Compound; Symmetry; Method; Result
AgMg5; P4/mmm; r²SCAN; "unscreened plasma energy of the conduction electrons 7.30 eV; smallest principal Drude plasma energy ħω_p 7.20 eV; lowest plasmon frequency 10.19 eV; localised surface plasmon Q factor (−ε_1/ε_2) for 633 nm light 2.3; solar-weighted absorptance of an optically thick sample 13 %; visible light transmittance of a 10 nm film 22 %"
Pd12TiSb3; P4/mmm; r²SCAN; "unscreened plasma energy of the conduction electrons 3.06 eV; smallest principal Drude plasma energy ħω_p 2.41 eV; localised surface plasmon Q factor (−ε_1/ε_2) for 633 nm light 0.11; solar-weighted absorptance of an optically thick sample 38 %; visible light transmittance of a 10 nm film 16 %; width of the photon-energy range with hyperbolic dispersion 0.00 eV"
In2Au6Cu; P42/mnm; r²SCAN; "unscreened plasma energy of the conduction electrons 6.89 eV; localised surface plasmon Q factor (−ε_1/ε_2) for 633 nm light 1.4; solar-weighted absorptance of an optically thick sample 21 %; visible light transmittance of a 10 nm film 31 %; width of the photon-energy range with hyperbolic dispersion 0.00 eV; mean imaginary part of the interband dielectric function from 800 to 2500 nm 49"
Sn3CoCa; I4mm; r²SCAN; "unscreened plasma energy of the conduction electrons 3.52 eV; smallest principal Drude plasma energy ħω_p 3.26 eV; lowest plasmon frequency 13.93 eV; localised surface plasmon Q factor (−ε_1/ε_2) for 633 nm light 0.24; solar-weighted absorptance of an optically thick sample 41 %; visible light transmittance of a 10 nm film 26 %"